Computed values

Calculations on CdO3Zn2 [P3m1] (+0.75% biaxial strain in the (10-10) plane) with revPBE0 yield a theoretical smallest direct gap of 1.843 eV. With SCAN, we obtain for As2S2Se [R-3m] a theoretical smallest direct gap of 1.020 eV.